Computed values

formula; system; method; remark; orders of magnitude by which uptake on Ru(0001) is faster than on SiOCH at 150 °C; orders of magnitude by which uptake on Ru(0001) is faster than on SiOCH at 250 °C; orders of magnitude by which uptake on Ru(0001) is faster than on SiOCH at 350 °C
clean Ru(0001) vs. SiOCH modelled as methylated a-SiO2 with 2.8 Si-CH3/nm² and 1.4 OH/nm²; "initial uptake of bis(cyclopentadienyl)ruthenium after the inhibitor acetylacetone (enol) (100 Pa; a layer with a one-molecule gap in each cell wherever it stays), precursor partial pressure 10 Pa"; transition-state theory on r²SCAN+rVV10 (no better than guessing on published processes); "this method missed its lab check on sticking probabilities; first steps on ideal surfaces, not a film's selectivity; one patch of a glass that a learned potential made; the slab may have a lower form; this approach missed its lab check on selectivity; uptake on Ru(0001) may be too high; uptake on SiOCH may be too low"; 23.9; 19.2; 16.0